DFT results

Ba4Pd4Li3AgZn4 (space group R3m)
functional: DFT (LDA)
remark: doubtful: it includes the strain energy of another functional's geometry
mixing enthalpy with respect to R3m BaPdAgZn and R3m BaPdLiZn: -4.662 meV atom⁻¹